Simulation summary

HBr adsorbed on bare Ru(0001), coverage 0.99 per nm², intact by rev-vdW-DF2 (remark: at best metastable, as a reacted form is lower in r2SCAN+rVV10) → shortest bond from adsorbate Br to surface Ru 2.63 Å